PBEsol ΔSCF on r2SCAN+rVV10 geometries run on F/Si(100)-(2×1) (1 ML, one F per dimer atom), surface Si atom (bonded to 3 Si, and to C of the adsorbate; 1.4 Å below the adsorbate-free surface's top heavy atom) beside reacted AlEt3 (split into C4H10AlF (with F from the slab, on F) and C2H5 (on Si)), areal coverage of 0.85 per square nanometer (remark: its lab check passed, but had no case like this; other products may be lower) finished: Si 2p3/2 binding energy (referenced to the vacuum level of the adsorbate-free surface, calibrated to one measured line) = 105.68 eV, Si 2p3/2 CLS relative to the substrate component = 0.05 eV
HSE06 ΔSCF on r2SCAN+rVV10 geometries run on bare β-Si3N4(0001), surface Si atom (bonded to 3 N, and to O of the adsorbate; 0.2 Å below the adsorbate-free surface's top heavy atom) beside intact adsorbed Ti(OiPr)4, coverage 0.67 per nm² (remark: its lab check passed, but had no case like this; the surface is metastable, as it has a lower form) finished: Si 2p3/2 binding energy (referenced to the vacuum level of the adsorbate-free surface, calibrated to one measured line) = 107.12 eV, Si 2p3/2 CLS relative to the substrate component = 0.31 eV